Simulation summary

Q: What does HISS give for V_O with 2 added H near the a-HfO₂/a-SiO₂ interface (1.5 angstroms inside the SiO₂ (amorphous) from interface 1) (remark: one site in one model; a metastable level in HSE06; includes a wider rearrangement of the stack; the same calculation in HSE06 missed its lab check)?
A: The Et − Ev (+1/0), a-HfO₂ is 2.67 eV.